First-principles data

r²SCAN predicts that Mg4PdCu3 (space group P4/mmm) has a formation energy per atom of -0.23 eV atom⁻¹.
r²SCAN predicts that ZnAs2 (space group I4122) has a formation energy per atom of -0.14 eV atom⁻¹. In experiments on ZnAs2 (P21/c), the formation enthalpy is -41.8 kJ/mol (single crystal, 298.15 K).
r2SCAN+U+rVV10 gives TiI2Cl (space group Cmcm) a formation energy per atom of -1.24 eV atom⁻¹.
r²SCAN gives Sr2Mg12Sn7 (space group P-6) a formation energy per atom of -0.37 eV atom⁻¹.
r²SCAN gives La7Co2In2 (space group Cmmm) a formation energy per atom of -0.20 eV atom⁻¹.
r²SCAN gives Ca4PdGe (space group C2/c) a formation energy per atom of -0.56 eV atom⁻¹.
r²SCAN predicts that Na2PaTiS4 (space group P2/m) has a formation energy per atom of -1.69 eV atom⁻¹.
r²SCAN gives HfNbAu (space group P4/nmm) a formation energy per atom of -0.38 eV atom⁻¹.
r²SCAN gives VCr2Co5 (space group I4/mmm) a formation energy per atom of 0.09 eV atom⁻¹.
r²SCAN gives K2TlCd2F7 (space group I4/mmm) a formation energy per atom of -2.54 eV atom⁻¹.
r²SCAN predicts that CaLa3Ir2 (space group Ibam) has a formation energy per atom of -0.63 eV atom⁻¹.
r²SCAN gives CaAu8Sb3 (space group P1) a formation energy per atom of -0.15 eV atom⁻¹.
r²SCAN predicts that TiW3 (space group Fm-3m) has a formation energy per atom of -0.04 eV atom⁻¹.
r²SCAN gives Cs4Pb9 (space group P2_1/c) a formation energy per atom of -0.33 eV atom⁻¹.
r²SCAN gives TaV2Ge6 (space group C222) a formation energy per atom of -0.14 eV atom⁻¹.
r²SCAN gives Pd2CuIn (space group Pmmn) a formation energy per atom of -0.43 eV atom⁻¹.